Sc2Mg2Cu2AgZn (P-4m2) / r²SCAN / average interband contribution to Im(ε) in the 800–2500 nm range 33
tetragonal Sc5SnSe4 (I4/m) / r²SCAN / average interband contribution to Im(ε) in the 800–2500 nm range 6.4
monoclinic Pd2Zn (P2/m) / r²SCAN / average interband contribution to Im(ε) in the 800–2500 nm range 37
tetragonal AmOBr (americium oxybromide) (P4/nmm) / r²SCAN / average interband contribution to Im(ε) in the 800–2500 nm range 2.3
hexagonal Ba2La3Si7 (P-62m) / r²SCAN / average interband contribution to Im(ε) in the 800–2500 nm range 24
WFe3 (Immm) / r²SCAN / average interband contribution to Im(ε) in the 800–2500 nm range 36
tetragonal V2MoIn (P4/mmm) / r²SCAN / average interband contribution to Im(ε) in the 800–2500 nm range 32
rhombohedral ScZrPSe (R3m) / r²SCAN / average interband contribution to Im(ε) in the 800–2500 nm range 33
tetragonal ScHfGa2 (P4/mmm) / r²SCAN / average interband contribution to Im(ε) in the 800–2500 nm range 21
rhombohedral Y8CN3S3 (R-3m) / r²SCAN / average interband contribution to Im(ε) in the 800–2500 nm range 11
trigonal Y3As2 (P-3m1) / r²SCAN+rVV10 / average interband contribution to Im(ε) in the 800–2500 nm range 19
La2Ru3Si (R-3m) / r²SCAN / average interband contribution to Im(ε) in the 800–2500 nm range 50
tetragonal Ti2AlSn (I-4m2) / r²SCAN / average interband contribution to Im(ε) in the 800–2500 nm range 27
tetragonal ScPt9Sb2 (P4/mmm) / r²SCAN / average interband contribution to Im(ε) in the 800–2500 nm range 26
orthorhombic Sr4InSn3 (Pmm2) / r²SCAN / average interband contribution to Im(ε) in the 800–2500 nm range 7.8
rhombohedral Zr2CSb (R-3m) / r²SCAN / average interband contribution to Im(ε) in the 800–2500 nm range 31
orthorhombic Zr2Tc (Cmcm) / r²SCAN / average interband contribution to Im(ε) in the 800–2500 nm range 35
tetragonal Ac2Au4ZnSi3 (P-4m2) / r²SCAN / average interband contribution to Im(ε) in the 800–2500 nm range 28
tetragonal Mg3Sb (I4/mmm) / r²SCAN / average interband contribution to Im(ε) in the 800–2500 nm range 36
tetragonal Co2NiInN (P4/mmm) / r²SCAN / average interband contribution to Im(ε) in the 800–2500 nm range 22
orthorhombic TbVB4 (Pbam) / r²SCAN / average interband contribution to Im(ε) in the 800–2500 nm range 27
YIrBN (P4/nmm) / r²SCAN / average interband contribution to Im(ε) in the 800–2500 nm range 20
tetragonal Zr4Zn3In (P4/mmm) / r²SCAN / average interband contribution to Im(ε) in the 800–2500 nm range 33
Sr3Zn2Ga4 (P-6m2) / r²SCAN / average interband contribution to Im(ε) in the 800–2500 nm range 21
rhombohedral ZrVMn4 (R3m) / r²SCAN / average interband contribution to Im(ε) in the 800–2500 nm range 32
rhombohedral HfZrCTe (R3m) / r²SCAN / average interband contribution to Im(ε) in the 800–2500 nm range 25
Ti2Ta3Si4 (P21/c) / r²SCAN / average interband contribution to Im(ε) in the 800–2500 nm range 40
trigonal YScCu2Sn2 (P3m1) / r²SCAN / average interband contribution to Im(ε) in the 800–2500 nm range 14
T2-Nb5SiB2 / r²SCAN / average interband contribution to Im(ε) in the 800–2500 nm range 39
monoclinic Cs2Pb2PaS6 (C2/m) / r²SCAN+rVV10 / average interband contribution to Im(ε) in the 800–2500 nm range 1.4
hexagonal CaRh6Sb4 (P-6m2) / r²SCAN / average interband contribution to Im(ε) in the 800–2500 nm range 26
monoclinic Rh2GaAl8 (C2/m) / r²SCAN / average interband contribution to Im(ε) in the 800–2500 nm range 36